DFT results

Task: estimate the HISS result for an O vacancy near the interface of amorphous HfO2 on amorphous Al2O3 (3.0 Å into the amorphous HfO2 from interface 2, at a site bonded to 2 Hf, Fermi level at the VBM of amorphous HfO2, against O2 molecules) (remark: one site in one model; a lower structure may be missing; not checked against measurements).
Answer: defect formation energy in charge state +2 -2.15 eV

Task: estimate the PBEsol on r2SCAN+rVV10 geometries result for the 8-formula-unit anatase TiO$_{2}$ cell containing 2 Al_Ti and 1 oxygen vacancy (V_O) (lowest arrangement found, (101) film at -2% biaxial strain, space group P-1, the ideal anatase cell's axes) (remark: this method missed its lab check; the anatase cell is partly reconstructed; functionals give different space groups; for one orientation of the dopants).
Answer: ε$_{∞}$,aa 5.53, ε$_{∞}$ along b 5.61 and high-frequency relative permittivity parallel to the c axis 5.65

Task: estimate the RPBE result for the exchange of a host Si atom with a neighboring Si vacancy in MoSi$_{2}$ (I4/mmm, tetragonal) (jump distance 2.58 Å, fractional displacement (0, 0, 0.33)) (remark: not checked against measurements).
Answer: migration barrier 1.16 eV

Q: What does vdW-DF2 give for Ti(NMe2)4 adsorbed on bare Cu(111) (coverage 0.67 per nm², intact) (remark: the same calculation in r2SCAN+rVV10 missed its lab check)?
A: The adsorption energy (negative if bound) is -0.73 eV.

Task: estimate the r2SCAN+rVV10 result for one adsorbed Al atom on an Mo(100) substrate (remark: this method missed its lab check on barriers; the slab's magnetism may be an artefact).
Answer: surface migration energy by the hopping mechanism, easiest direction 1.399 eV and activation energy for adatom exchange with a surface atom 1.591 eV

Q: What does rev-vdW-DF2 give for AlBr2 adsorbed on W(110) (remark: a bond is so stretched that an adsorbate may be little more than its pieces; some starts fell apart, so it may be short-lived)?
A: The shortest Al–W bond length between adsorbate and surface is 2.60 Å, the shortest Br–W bond length between adsorbate and surface is 2.66 Å and the length of the Al–Br bond in the adsorbed state is 2.27 Å.

Q: What does B3LYP-D4/C-PCM with no outer waters give for [VO$_{2}$(C$_{3}$H$_{4}$O$_{4}$)(H$_{2}$O)$_{3}$]+ in aqueous media (distorted octahedral, singlet, ligand bound by 1 carboxyl O, protonated at carboxyl O ×2; ligand, in any protonation state: malonate)?
A: The length of the bond between V and the carboxyl O of the ligand is 2.300 Å, the length of the terminal V–oxo bond is 1.604 Å, the shortest vanadium–water bond length is 2.052 Å and the longest V–OH2 bond length is 2.234 Å.

Q: What does ωB97M-V/SMD//B3LYP-D4 give for TS2 (Si(GeH$_{3}$)F$_{2}$-GeH$_{3}$ + HF, Si–Ge cleavage, SiGe cluster model, aq.) (3 further explicit waters, etchant at 1 mol/L, associative path; at this point: Si-Ge breaks)?
A: The Wiberg bond index of the Si–Ge bond to the leaving group is 0.26, the IAO partial charge of the central Si is 1.60 e and the intrinsic atomic orbital (IAO) charge of the departing germanium is -0.30 e.

Task: estimate the ωB97M-V/C-PCM//B3LYP-D4 result for the aqueous cleavage of the Ge-Te bond of GeH2(OH)-TeGeH3 (a cluster model of GeTe) by water (3 further explicit waters, in pure water, direct path with no adduct) (remark: this method missed its lab check; the change with temperature is unreliable).
Answer: log10 of the per-bond transition state theory rate in s⁻¹ at 80 °C in pure H2O 1.0 and log10 of the per-bond transition state theory rate in s⁻¹ at 160 °C in pure H2O 1.6

Task: estimate the harmonic transition-state theory on RPBE//rev-vdW-DF2 result for the reaction Ta(N(CH3)2)3(NH3)* → Ta(N(CH3)2)3* + NH3* on N-terminated ε-TaN(10-11).
Answer: log10(k$_{f}$/s⁻¹) at 200 °C 11.1, log10(k$_{f}$/s⁻¹) at 300 °C 11.6, log10(k$_{f}$/s⁻¹) at 400 °C 12.0 and lg(k$_{rev}$/s⁻¹) at 300 °C, site-normalised, unit coverages -1.7

Task: estimate the optB88-vdW//rev-vdW-DF2 result for HCl adsorbed on CoAl(110) exposing both Al and Co atoms (remark: the same calculation in rev-vdW-DF2 missed its lab check).
Answer: adsorption energy E$_{ads}$ (negative = bound) -0.28 eV

Task: estimate the optB88-vdW//r2SCAN+rVV10 result for a full inhibitor layer of aniline (bound by aniline → C6H6N* + H*, opening a bond of the surface) on Si(100)-(2×1), with one H on each dimer atom (1.18 nm² cell, 3.4 molecules per nm²) (remark: r2SCAN+rVV10 missed its lab check on layers' densities and losses; this layer may not form).
Answer: mean reaction energy, ΔE$_{rxn}$, per molecule -0.80 eV and adsorption reaction energy of the weakest-bound molecule in the layer (negative = exothermic) -0.71 eV

Q: What does a collision-limit estimate on ωB97M-V//PBE0-D3(BJ) give for the gas-phase reaction LaCl2(NMe2) → LaCl2 + NMe2 (remark: not checked against measurements)?
A: The log10 of the upper limit to the high-pressure-limit rate constant (s⁻¹) at 200 °C is -22.2, the log10 of the upper limit to the high-pressure-limit rate constant (s⁻¹) at 300 °C is -15.0 and the log10 of the upper limit to the high-pressure-limit rate constant (s⁻¹) at 400 °C is -10.0.

Q: What does r2SCAN with HSE06 band edges + a hydrogenic model with r2SCAN's band mass give for the lithium interstitial in α-GaN (under the most favourable growth conditions for the dopant, Δμ_Li = -0.54 eV relative to the elemental phase) (remark: a lower state may be missing; not checked against measurements)?
A: The formation energy at the VBM for charge state 0 is 2.37 eV.

Q: What does a mean-field microkinetic model on optB88-vdW//rev-vdW-DF2 (worse than guessing on published processes) give for the thermal ALD sequence Ru(C$_{6}$H$_{6}$)(tmm)–purge–O$_{2}$–purge for Ru growth on Ru(0001) (doses: 10 Pa for 2 s then 100 Pa for 10 s, with 5 s purges, tmm: trimethylenemethane) (remark: this model missed its lab check; the model has no sink for the precursor's carbon, so any that stays limits growth; no growth of Ru, with solid RuO2 favoured; that may be false, as this functional puts deposition too far uphill; the lack of growth may be false, as a ligand can't leave in the model)?
A: The net number of Ru atoms deposited per unit area per cycle at 100 °C is 0.00 atoms/nm² and the net number of Ru atoms deposited per unit area per cycle at 200 °C is 0.00 atoms/nm².

Q: What does HSE06 on r2SCAN geometries give for Y-substituted InAs (F-43m, In-site dopant fraction 6.25%, dopant concentration 1.1×10²¹ cm⁻³) (periodic impurity array (q = 0), undoped r2SCAN+rVV10 latt. params., w/o SOC) (remark: not checked against measurements)?
A: The number of itinerant carriers in the host bands per dopant is 0.00, the calculated undoped host band gap is 0.377 eV and the calculated doped-supercell band gap (filled to empty bands, sampled k-points) is 0.715 eV.